With r2SCAN+rVV10, we obtain for the reaction P-O + H2 → P-H + H-O of one molecule with one P-O bond in amorphous Si₂₈B₆P₄O₇₅ (BPSG, 3 B : 2 P : 14 Si) (minimum from a search over such bonds) (remark: barely checked against measurements; the glass is a bond-switching model; probably about 0.2 eV too low, to judge by coupled cluster on molecules; a higher saddle may lie on the way; the H passes by way of another atom) a transition-state energy (relative to the free gas and the empty glass) of 0.98 eV.
Calculations on the reaction HfCl4 → HfCl3* + Cl* at a full inhibitor layer of butanal (bound by butanal → C4H7O* + ½ H2; 4.0 per nm²), less one molecule per cell, on bare W(110) (1.48 nm² cell) with r2SCAN+rVV10 (remark: not checked against measurements) yield a transition-state energy (relative to the separated reactants) of -2.31 eV, an activation barrier (from the adsorbed state) of 0.06 eV, a shift of the transition-state energy by the inhibitor (inhibited less uninhibited surface, each at its best site) of 0.71 eV and a reaction energy (from the separated reactants to the adsorbed products) of -2.69 eV.
Calculations on the reaction N-H* + Ru(tmm)(CO)3 → N-Ru(CO)3(tmm·H)* (Ru(tmm)(CO)3 = tricarbonyl(trimethylenemethane)ruthenium) at a full inhibitor layer of acetylacetone (enol) (bound by Hacac + NH2* → C5H7O2* + NH3; 3.4 per nm²) on amorphous Si3N4 with 4.3 NH2 and 4.3 NH per nm² (1.16 nm² cell) with rev-vdW-DF2//r2SCAN+rVV10 (remark: not checked against measurements; from a constrained structure, not a true saddle; its edge-sharing tetrahedra may be unusually reactive; one patch of a glass that a learned potential made; the slab has a lower form) yield a transition-state energy (relative to the separated reactants) of 3.61 eV, an activation barrier (from the adsorbed state) of 4.03 eV and a shift of the transition-state energy by the inhibitor (inhibited less uninhibited surface, each at its best site) of 3.22 eV.
Calculations on the reaction O-[C3H9Si]* + RuCpEt(CO)2 → O-Ru(C5H5)(CO)2* + [C3H9Si]Et (RuCpEt(CO)2 = dicarbonyl(cyclopentadienyl)(ethyl)ruthenium) at a full inhibitor layer of (dimethylamino)trimethylsilane (bound by SiMe3(NMe2) + H* → SiC3H9* + C2H7N; 0.7 per nm²) on model SiOCH: methylated a-SiO₂, 2.8 Si-CH₃ nm⁻², 1.4 OH nm⁻² (slab cell with a surface area of 1.45 nm²) with HSE06-D3(BJ)//r2SCAN+rVV10 (remark: not checked against measurements; a higher saddle may lie on the way; a spectator ligand has slipped on or left its metal; one patch of a glass that a learned potential made; the slab may have a lower form) yield a transition-state energy (relative to the separated reactants) of 3.09 eV and an activation barrier (from the adsorbed state) of 3.80 eV.